DFT results

| Compound | Space group | System | Functional | Remark | Result |
|---|---|---|---|---|---|
| SrCa2Sb2 | P-3m1 | 300 K | r²SCAN+rVV10 | - | frequency below which heat is carried (50%) 47 cm-1; frequency below which heat is carried (90%) 84 cm-1 |
| Sr2PdIrO6 | C2/m | at 300 K | r2SCAN | - | cubic forces at classical thermal displacements percent of harmonic 16; four phonon percent of heat carrying phonons scattering 9; tunnelling percent of conductivity 4 |
| YSc2N3 | P-3m1 | n-type carriers | HSE06 with spin–orbit coupling | - | highest power factor over relaxation time (300 K) 9.9 ×10¹⁰ W/(m K² s); highest power factor over relaxation time (600 K) 27 ×10¹⁰ W/(m K² s); highest power factor over relaxation time (900 K) 48 ×10¹⁰ W/(m K² s) |
| In2TeSe2 | I41md | - | r²SCAN+rVV10 | - | rms displacement along one axis at 298 K (In) 0.151 Å; rms displacement along one axis at 298 K (Te) 0.195 Å; rms displacement along one axis at 298 K (Se) 0.147 Å |
| HfTiS4 | P2/m | - | r²SCAN with spin–orbit coupling | The undoped crystal's own electrons and holes change the coefficient by 10 μV/K or more up to 10¹⁹ per cm³ at 600 K and up to 10¹⁹ at 900 K, and the second set's often at heavier doping and lower temperature too. Those values hang on the gap, and on giving electrons and holes the same relaxation time. r2SCAN usually makes a gap too narrow. HSE06 gives these bands a gap of 1.08 eV | undoped conductivity over relaxation time (third, 300 K) 7.7e-05 ×10¹⁸ per Ω m s; undoped conductivity over relaxation time (third, 600 K) 0.052 ×10¹⁸ per Ω m s; undoped conductivity over relaxation time (third, 900 K) 0.64 ×10¹⁸ per Ω m s |
| Mg4Te3Se | P-4m2 | - | r²SCAN+rVV10 | - | nearest neighbours (Mg–Se) 2.61 Å; nearest neighbours (Mg–Te) 2.77 Å |
| CsGa3(SeO3)2F6 | P63mc | - | r2SCAN | - | isochoric specific heat at 298 K 0.499 J/(g K) |
| TiSe3 | P21/m | - | r²SCAN with spin–orbit coupling | The undoped crystal's own electrons and holes change the coefficient by 10 μV/K or more up to 10¹⁹ per cm³ at 300 K, up to 10²⁰ at 600 K and up to 10²⁰ at 900 K, and the second set's often at heavier doping and lower temperature too. Those values, of which some even have their sign reversed, hang on the gap, and on giving electrons and holes the same relaxation time. r2SCAN usually makes a gap too narrow. HSE06 gives these bands a gap of 0.46 eV | undoped Seebeck coefficient (best conducting, 300 K) -248 μV/K; undoped Seebeck coefficient (best conducting, 600 K) -228 μV/K; undoped Seebeck coefficient (best conducting, 900 K) -223 μV/K; undoped Seebeck coefficient (second, 300 K) 247 μV/K; undoped Seebeck coefficient (second, 600 K) 145 μV/K; undoped Seebeck coefficient (second, 900 K) 131 μV/K |